DFT results

Q: What does r2SCAN meta-GGA give for Tl3SbO7 (Cmcm)?
A: The net moment is 0.0 μB per atom.

Q: What does r2SCAN meta-GGA give for B2GaLuO6 (R-3)?
A: The net moment is 0.0 μB per atom.

Task: estimate the r2SCAN+U result for SrZn15V16O48 (P1) (remark: the magnetic order is undecided).
Answer: net moment 0.2 μB per atom

Q: What does r2SCAN meta-GGA give for Co2Ni4U3 (Cmcm) (remark: the magnetic order is undecided)?
A: The net moment is 0.0 μB per atom.

Q: What does r2SCAN+rVV10 give for chalcopyrite As2BeSi (I-42d)?
A: The net moment is 0.0 μB per atom.

Q: What does r2SCAN meta-GGA give for ScSi5Sn18Zr30 (R-3m)?
A: The net moment is 0.0 μB per atom.

Q: What does r2SCAN+rVV10 give for MgZrCl6 (P-31c)?
A: The net moment is 0.0 μB per atom.

Task: estimate the r2SCAN meta-GGA result for Te2Ti3 (I4/mmm).
Answer: net moment 0.0 μB per atom

Task: estimate the r2SCAN+U result for Cu2NiO6Te (I212121).
Answer: net moment 0.1 μB per atom

Q: What does r2SCAN meta-GGA give for Cr3GeN (P-421m)?
A: The net moment is 0.0 μB per atom.

Q: What does r2SCAN meta-GGA give for CeCu2LiP2 (P-3m1) (remark: the magnetic order is undecided)?
A: The net moment is 0.2 μB per atom.

Task: estimate the r2SCAN meta-GGA result for GeIrMg (Pnma).
Answer: net moment 0.0 μB per atom

Task: estimate the r2SCAN meta-GGA result for Ag5Cd7La (Imm2).
Answer: net moment 0.0 μB per atom

Task: estimate the HSEsol result for Cd8Hg3S12Zn (P1).
Answer: net moment 0.0 μB per atom

Q: What does r2SCAN meta-GGA give for V64AlSi31C32 (P-6m2)?
A: The net moment is 0.0 μB per atom.

Q: What does r2SCAN meta-GGA give for dipotassium pentafluoroaluminate (P4/mmm)?
A: The net moment is 0.0 μB per atom.

Q: What does r2SCAN meta-GGA give for IrZnZr (Pnma)?
A: The net moment is 0.0 μB per atom.

Q: What does r2SCAN meta-GGA give for Bi7O28RhSi8 (P1)?
A: The net moment is 0.0 μB per atom.

Task: estimate the r2SCAN meta-GGA result for BaBi3 (C2/m).
Answer: net moment 0.0 μB per atom

Q: What does r2SCAN+rVV10 give for CrOBr (Pmmn) (remark: the magnetic order is undecided)?
A: The net moment is 1.0 μB per atom.

Task: estimate the r2SCAN meta-GGA result for Ba4CuO12W2Y (P4/mmm).
Answer: net moment 0.0 μB per atom

Task: estimate the r2SCAN+rVV10 result for AgCu16Hg8S8Si7Te24 (Cm).
Answer: net moment 0.0 μB per atom

Task: estimate the r2SCAN+rVV10 result for Bi4GeTe7 (P-3m1).
Answer: net moment 0.0 μB per atom

Task: estimate the r2SCAN+rVV10 result for GeHgS (P21/m).
Answer: net moment 0.0 μB per atom

Task: estimate the r2SCAN+rVV10 result for Mg(OTf)2 (R-3).
Answer: net moment 0.0 μB per atom

Task: estimate the r2SCAN+U result for Cu16MnO32Y7 (C2) (remark: the magnetic order is undecided).
Answer: net moment 0.0 μB per atom

Q: What does r2SCAN meta-GGA give for BiCu8Ga7O16 (P1)?
A: The net moment is 0.0 μB per atom.

Task: estimate the r2SCAN meta-GGA result for PtScSn (P-62c).
Answer: net moment 0.0 μB per atom

Q: What does r2SCAN meta-GGA give for Cs2NaGaP2 (Ibam)?
A: The net moment is 0.0 μB per atom.

Task: estimate the r2SCAN+rVV10 result for Rb3Nb(O2)4 (I-42m).
Answer: net moment 0.0 μB per atom

Q: What does r2SCAN meta-GGA give for AlFe3Sc2 (P63/mmc)?
A: The net moment is 0.0 μB per atom.

Task: estimate the r2SCAN meta-GGA result for BeGeLi2O4 (I-4).
Answer: net moment 0.0 μB per atom